Calculations on the 180° domain wall on (100) in polar orthorhombic (Pca21) Hf0.5Zr0.5O2 (with the tetragonal pattern kept and the polar layers shifted by half a cell, cations ordered in planes that alternate along c) with DFT (r2SCAN) (remark: not checked against measurements) yield a wall energy of 374.8 mJ/m², a barrier for the whole wall to move one step (with oxygen staying in its cation tetrahedron) of 4.2 mJ/m² and a change in polarization across the wall (with oxygen staying in its cation tetrahedron) of 103.7 μC/cm². Calculations on hydrogen at an interstitial site complexed with scandium on the gallium site (H_{i}–Sc_{Ga}) in wurtzite gallium nitride (P6_3mc) (charge -1, Cs symmetry, local vibrational mode: the highest of 4, mainly a stretch of Sc-H) with DFT (r2SCAN) yield a share of the mode's kinetic energy (on the defect's H) of 0.98 and an angle of the motion from the c axis (for the defect's H) of 76 degrees.